At the r2SCAN+rVV10 level, Ba$_{2}$CuO$_{3}$ (001) (space group Immm) shows a specific surface energy of 0.6 J/m^2. According to r2SCAN+rVV10, chalcopyrite CuInTe$_{2}$ (101) has a specific surface energy of 0.5 J/m^2. According to DFT (r2SCAN), MgTi$_{3}$Fe$_{2}$Zn (010) (space group Cmmm) has a specific surface energy of 0.8 J/m^2. At the DFT (r2SCAN) level, the (12-30) surface of La3WO6Cl3 (space group P63/m) shows a specific surface energy of 0.6 J/m^2. According to r2SCAN+U, Mn$_{2}$FeSbO$_{6}$ (011) (space group P2$_{1}$/c) has a specific surface energy of 1.2 J/m^2. According to DFT (r2SCAN), Ca$_{5}$Mg$_{4}$V$_{6}$O$_{24}$ (110) (space group Fddd) has a specific surface energy of 1.1 J/m^2. At the DFT (r2SCAN) level, Mg$_{2}$NiIn$_{8}$ (101) (space group P4/mmm) (treated as non-magnetic) (remark: perhaps lowered by a distortion) shows a specific surface energy of 0.5 J/m^2. According to DFT (r2SCAN), the (10-13) surface of Hf2TiW3 (space group P63/mmc) has a specific surface energy of 2.7 J/m^2. At the DFT (r2SCAN) level, the (01-12) surface of Ta3Au (space group R-3m) shows a specific surface energy of 2.4 J/m^2. At the DFT (r2SCAN) level, ZrCoGa$_{2}$ (100) (space group I4mm) shows a specific surface energy of 1.8 J/m^2. According to DFT (r2SCAN), TiO$_{2}$ (411) (space group Pbca) has a specific surface energy of 1.0 J/m^2. In the lab, TiO2 (rutile, P42/mnm) shows a mean surface energy of 2.2 J/m² (surface enthalpy). According to DFT (r2SCAN), Ce$_{2}$TaC$_{2}$ (012) (space group Immm) has a specific surface energy of 1.3 J/m^2. At the DFT (r2SCAN) level, Pd$_{4}$Sb (110) (space group C2/m) shows a specific surface energy of 1.2 J/m^2. According to DFT (r2SCAN), FeNi$_{6}$Si (100) (space group Fm-3m) has a specific surface energy of 2.5 J/m^2. According to DFT (r2SCAN), Ti$_{7}$CuAl$_{4}$ (31-1) (space group Pm) has a specific surface energy of 1.8 J/m^2. At the DFT (r2SCAN) level, TiSnB$_{2}$O$_{3}$N$_{2}$ (0001) (space group P312) shows a specific surface energy of 0.0 J/m^2. At the r2SCAN+rVV10 level, LiNiIn$_{2}$ (210) (space group Fm-3m) (treated as non-magnetic) shows a specific surface energy of 1.1 J/m^2. At the r2SCAN+U level, Mg$_{8}$Ni$_{15}$PdO$_{24}$ (021) (space group Cmm2) shows a specific surface energy of 2.2 J/m^2. According to r2SCAN+rVV10, the (001) surface of RbReO4 (space group Pnma) has a specific surface energy of 0.2 J/m^2. At the DFT (r2SCAN) level, Ca$_{7}$Sc$_{2}$O$_{10}$ (201) (space group C2/m) shows a specific surface energy of 0.8 J/m^2. At the DFT (r2SCAN) level, the (401) surface of LuHf2Pt3Sn2Bi (space group C2221) shows a specific surface energy of 1.6 J/m^2. According to r2SCAN+U, Li$_{2}$MnHfO$_{4}$ (111) (space group P4$_{1}$22) has a specific surface energy of 1.1 J/m^2. According to DFT (r2SCAN), Rb$_{2}$AgSbO$_{4}$ (102) (space group P4/mmm) has a specific surface energy of 0.6 J/m^2. According to DFT (r2SCAN), Zr$_{2}$RhB$_{6}$ (311) (space group Pbam) has a specific surface energy of 2.1 J/m^2.